{"formula": "HfO2 (010) [Pbca] on top of KrF2 (101)", "xc": "r²SCAN+rVV10", "work of separation W_sep [J m-2]": 1.89, "shortest interatomic distance across the interface [Å]": 1.92, "potential step due to the interface dipole [eV]": -0.96}
{"formula": "I41md TaAs(101) on F-43m InSb(110)", "xc": "r²SCAN+rVV10", "remark": "this method failed a lab check: work of separation", "work of separation W_sep [J m-2]": 1.52}
{"formula": "Pm-3m ScAl3(111) on P63/mmc MoSe2(0001)", "xc": "r²SCAN+rVV10", "remark": "this method failed a lab check: work of separation", "work of separation W_sep [J m-2]": 0.38}
{"formula": "Pt6Si5 (001) on top of La2O2Se (0001)", "xc": "r²SCAN+rVV10", "remark": "this method failed a lab check: work of separation", "work of separation W_sep [J m-2]": 1.66}
{"formula": "Pm-3m ScAl3(110) on I4/mcm Cr5B3(101)", "xc": "r²SCAN+rVV10", "work of separation W_sep [J m-2]": 3.56, "shortest interatomic distance across the interface [Å]": 2.08, "work function of ScAl3 minus that of Cr5B3 [eV]": -0.82}
{"formula": "RuAl(110) on HfN(001) (rock salt structure)", "xc": "r²SCAN+rVV10", "work of separation W_sep [J m-2]": 3.39, "metal–substrate work of adhesion W_a (not exceeding 2σ_metal) [J m-2]": 3.39, "Young contact angle θ_Y [deg]": 75, "interface distance d_int [Å]": 2.40}
{"formula": "Cm B4C(010) on F-43m YNiSb(110)", "xc": "r²SCAN+rVV10", "work of separation W_sep [J m-2]": 2.97, "shortest interatomic distance across the interface [Å]": 2.03, "potential step due to the interface dipole [eV]": 0.93}
{"formula": "Ba2TiO4 (10-1) on top of KCl (110)", "xc": "r²SCAN+rVV10", "work of separation W_sep [J m-2]": 0.65, "shortest interatomic distance across the interface [Å]": 2.58, "potential step due to the interface dipole [eV]": -0.04}
{"formula": "Ir (001) bonded to Pd2Si (10−11)", "xc": "r²SCAN+rVV10", "work of separation W_sep [J m-2]": 3.84, "metal–substrate work of adhesion W_a (not exceeding 2σ_metal) [J m-2]": 3.84, "Young contact angle θ_Y [deg]": 85, "interface distance d_int [Å]": 1.56}
{"formula": "CuAu3 (110) on top of AlF3 (10-14)", "xc": "r²SCAN+rVV10", "remark": "this method failed a lab check: work of separation", "work of separation W_sep [J m-2]": 0.46}
{"formula": "FePt (001) on top of hexagonal NbN (10-12)", "xc": "r²SCAN+rVV10", "work of separation W_sep [J m-2]": 4.53, "shortest interatomic distance across the interface [Å]": 2.57, "work function of FePt minus that of NbN [eV]": 1.10}
{"formula": "YGe (001) on top of CaHBr (001)", "xc": "r²SCAN+rVV10", "remark": "this method failed a lab check: work of separation", "work of separation W_sep [J m-2]": 0.28}